{"formula": "amorphous SiO2 with 4.1 OH/nm²", "case": "reaction O-[C4H12NSi]* + Ru(dmpd)2 → O-Ru(dmpd)* + [C4H12NSi]dmpd (Ru(dmpd)2 = bis(2,4-dimethylpentadienyl)ruthenium) at a full inhibitor layer of bis(dimethylamino)dimethylsilane (bound by SiMe2(NMe2)2 + H* → SiC4H12N* + C2H7N; 2.1 per nm²), A = 1.45 nm² per cell", "xc": "r2SCAN+rVV10", "remark": "a spectator ligand has slipped on or left its metal; one patch of a glass that a learned potential made; the slab has a lower form", "partial charge of the reacting O atom at the transition state from Bader analysis [e]": -1.61, "partial charge of the reacting Si atom at the transition state from Bader analysis [e]": 3.00, "partial charge of the reacting Ru atom at the transition state from Bader analysis [e]": 0.79, "partial charge of the reacting C atom at the transition state from Bader analysis [e]": -0.43}
{"formula": "amorphous HfO2 with 6.7 OH/nm²", "case": "reaction [C5H7O2]* + Hf(NEtMe)4 → NEtMe* + [C5H7O2]Hf(NEtMe)3* (Hf(NEtMe)4 = tetrakis(ethylmethylamido)hafnium) at a full inhibitor layer of acetylacetone (enol) (bound by Hacac + OH* → C5H7O2* + H2O; 3.3 per nm²), A = 1.19 nm² per cell", "xc": "r2SCAN+rVV10", "remark": "an unconfirmed saddle; one patch of a glass that a learned potential made", "partial charge of the reacting O atom at the transition state from Bader analysis [e]": -1.28, "partial charge of the reacting N atom at the transition state from Bader analysis [e]": -1.22}
{"formula": "amorphous Al2O3 with 7.2 OH/nm²", "case": "reaction Mo(CO)6 → Mo(CO)5* + CO at a full inhibitor layer of bis(dimethylamino)dimethylsilane (bound by SiMe2(NMe2)2 + H* → SiC4H12N* + C2H7N; 1.8 per nm²), A = 1.11 nm² per cell", "xc": "r2SCAN+rVV10", "remark": "one patch of a glass that a learned potential made; the slab has a lower form", "partial charge of the reacting O atom at the transition state from Bader analysis [e]": -1.40, "partial charge of the reacting Mo atom at the transition state from Bader analysis [e]": 1.48, "partial charge of the reacting C atom at the transition state from Bader analysis [e]": 1.11}